First-principles data

bare α-quartz SiO2(0001), dangling bonds closed as Si–O–Si bridges, etch step (*O)2SiF2 + HF(g) → (*O)SiF3 + *OH (HF breaking the Si-O back bond; once the site has reacted with 2 HF), 1.44 nm² cell / transition-state theory on HSE06-D3(BJ)//r2SCAN+rVV10 with a CCSD(T) cluster correction (remark: r2SCAN+rVV10 missed its lab check on barriers) / log10 of the reaction rate per free site in s⁻¹ from the gas phase at 1 Torr and 25 °C: -11.7 / log10 of the reaction rate per free site in s⁻¹ from the gas phase at 1 Torr and 250 °C: -6.0 / log10 of the reaction rate per free site in s⁻¹ from the gas phase at 1 Torr and 600 °C: -2.8 / log10 of the forward rate constant (s⁻¹) at 25 °C, starting from the adsorbed reactant: -5.3 / log10 of the forward rate constant (s⁻¹) at 250 °C, starting from the adsorbed reactant: 1.5